Computed values

The (010) surface of Cd2HgS2Se (space group Imm2) (4.2 Å film) was studied in HSEsol, where its theoretical E_g (direct) equals 2.427 eV.
Within DFT (PBEsol), monoclinic AlAs3BGa(010) surface (space group Cm) (9.4 Å thick film) is found to have an E_vac − E_CBM of 4.44 eV.
A tantalum atom occupying an ytterbium lattice site in tetragonal Au2Yb (space group I4/mmm) (1 of 9 replaced) was studied in r2SCAN-L, where its density of states N(E) averaged over approximately E_F ± 0.4 eV equals 0.349 states/eV per atom.
Within r2SCAN meta-GGA, a neutral zinc-site vacancy in monoclinic HgTe3Zn2 (space group Cm) (periodic cell with 30 atoms) is found to have a mean radial displacement of the defect's first coordination shell (positive outward) of -0.148 Å and a max. displacement of host atoms of 0.189 Å.
Y4ScSiTe5 (space group C2/m) was studied in DFT (PBEsol), where its E_f equals -1.30 eV atom⁻¹.
cubic ordered K0.5Rb0.5UO3 (space group Fm-3m) was studied in PBE0, where its magnetization M equals 0.20 μB/atom.
Within DFT (PBEsol), monoclinic Au6InSc8Sn (space group C2/m) is found to have a density of states N(E) averaged over approximately E_F ± 0.4 eV of 0.876 states/eV per atom and a mixing energy relative to Sc4Au3In and Sc4Au3Sn in the R-3m structure of -1.182 meV atom⁻¹.
Within DFT (PBEsol), Ga substituting for Mg in MgCdSSe (space group P4/mmm) (1 in 8) is found to have a cell parameter a of 3.862 Å, a unit-cell parameter c of 5.427 Å, a ⟨d_NN⟩ (dopant site, 6-fold coordination) of 2.686 Å and a relative change in volume per atom of 0.427 %.